Simulation summary

compound	theory	remark	result
amorphous Si79Sr21 oxynitride with 62% N	r²SCAN+rVV10	a learned potential made the glass	mass density 3.289 g/cc; modulus of elasticity in tension 138 GPa; mean cationic coordination number ⟨CN⟩ 4.63; average bond length 2.028 Å; formation energy per atom (E<sub>form</sub>) -1.86 eV atom⁻¹
amorphous Al<sub>15.3</sub>Hf<sub>14.5</sub>Si<sub>8.4</sub>O<sub>47.5</sub>N<sub>14.2</sub>	r²SCAN+rVV10	a learned potential made the glass	mass density 5.922 g/cc; modulus of elasticity in tension 159 GPa; mean cationic coordination number ⟨CN⟩ 5.00; average bond length 1.942 Å; formation energy per atom (E<sub>form</sub>) -2.87 eV atom⁻¹
amorphous Ta40Ti36Si24	r2SCAN meta-GGA	a learned potential made the glass	mass density 9.566 g/cc; mean coordination 12.2; average bond length 2.885 Å; formation energy per atom (E<sub>form</sub>) -0.254 eV atom⁻¹
amorphous Al62La31Sc7 oxide	r²SCAN+rVV10	a learned potential made the glass	mass density 4.398 g/cc; modulus of elasticity in tension 110 GPa; mean cationic coordination number ⟨CN⟩ 5.24; average bond length 2.101 Å; formation energy per atom (E<sub>form</sub>) -3.45 eV atom⁻¹
amorphous Al95La5 oxide	r²SCAN+rVV10	a learned potential made the glass	mass density 3.397 g/cc; modulus of elasticity in tension 145 GPa; mean cationic coordination number ⟨CN⟩ 4.78; average bond length 1.870 Å; formation energy per atom (E<sub>form</sub>) -3.25 eV atom⁻¹
amorphous Sn31In30Ga22W17 oxide	r²SCAN+rVV10	a learned potential made the glass	mass density 6.419 g/cc; modulus of elasticity in tension 97.3 GPa; mean cationic coordination number ⟨CN⟩ 5.39; average bond length 2.024 Å; formation energy per atom (E<sub>form</sub>) -1.91 eV atom⁻¹
amorphous Hf-La-Nb-Sr-O (cation ratio Hf:La:Nb:Sr = 33:28:22:17)	r²SCAN+rVV10	a learned potential made the glass	mass density 6.565 g/cc; modulus of elasticity in tension 90.1 GPa; mean cationic coordination number ⟨CN⟩ 6.41; average bond length 2.283 Å; formation energy per atom (E<sub>form</sub>) -3.51 eV atom⁻¹
amorphous Si<sub>28.9</sub>Ca<sub>14.9</sub>O<sub>23</sub>N<sub>33.1</sub>	r²SCAN+rVV10	a learned potential made the glass	mass density 2.916 g/cc; modulus of elasticity in tension 124 GPa; mean cationic coordination number ⟨CN⟩ 4.76; average bond length 2.054 Å; formation energy per atom (E<sub>form</sub>) -2.01 eV atom⁻¹